Crystal & Case & Method & Remark & Co 2p3/2 binding energy (referenced to the Fermi level, calibrated to one measured line) [eV] \\
\hline
Si-terminated bare CoSi$_2$(111) surface (outermost trilayer Si-Co-Si) & Co atom (bonded to 4 C and Co) of intact adsorbed Co2(CO)8, coverage 0.91 per nm² & PBEsol ΔSCF on r²SCAN+rVV10 geometries & its lab check passed, but had no case like this; its calibration, in a metal, may not carry over; at best metastable, as a reacted form is lower; a charge-transfer final state, so the main line may lie higher; less sure for a transition metal in a compound & 780.43 \\
bare Co(0001) & surface Co atom (bonded to H and 9 Co, and to Si of the adsorbate; 0.1 Å above the adsorbate-free surface's top heavy atom; one of 3 alike) beside reacted SiH3Cl (split into ClH2Si (on Co) and H (on Co)), coverage 1.19 per nm² & PBEsol ΔSCF on r²SCAN+rVV10 geometries & its lab check passed, but had no case like this; its calibration, in a metal, may not carry over; other products may be lower; about the mean of a spin-split line & 778.35 \\